At the PBEsol + Boltzmann transport with a constant mean free path level, LaPdAs [P6_3/mmc, no. 194] (relaxed using the r2SCAN functional) (remark: not checked against measurements) shows an orbital MR (B ⊥ I, Bλ = 100 T nm, three-axis average) of 2.0 %, an orbital MR (B ⊥ I, Bλ = 1000 T nm, three-axis average) of 110 %, an orbital Δρ/ρ (B ∥ I, three-axis average, Bℓ = 100 T nm) of 0.067 % and an orbital Δρ/ρ (B ∥ I, three-axis average, Bℓ = 1000 T nm) of 1.4 %.
At the r2SCAN on r2SCAN+rVV10 geometries level, an N atom (bonded to H and 2 C, and to Ga of the surface; donating an H bond to O) of intact adsorbed HNMe2 on InGaZnO4 (amorphous, 6.9 surface OH per nm²) (areal coverage of 0.86 per square nanometer) (remark: one small patch, and a learned potential made the glass; the surface is metastable, as it has a lower form) shows a N Bader charge (ground state) of -1.20 e, a QTAIM charge of N in the presence of the core hole, including the hole's charge of -1.22 e and an extra electrons in the adsorbate's Bader volumes with the core hole relative to the ground state (overestimate of charge transfer) of 0.21.
According to rev-vdW-DF2//r2SCAN+rVV10, the etch reaction 1/2 La2O3(s) + 3 HCl(g) + PEt3(g) → LaCl3(PEt3)(g) + 1.5 H2O(g) of bulk La2O3 [P-3m1] (remark: only r2SCAN+rVV10 has a lab check's verdict) has an energy of the overall reaction per atom removed of -0.75 eV.
According to PBEsol, interstitial S at the 1/2⟨110⟩ edge dislocation in Rh [Fm-3m] (Burgers vector 1/2⟨110⟩, line along ⟨112⟩, glide plane (111), one defect per 9.3 Å of line) (remark: the same calculation in r2SCAN missed its lab check in other metals) has a binding energy to the dislocation (positive = attractive) of 2.30 eV.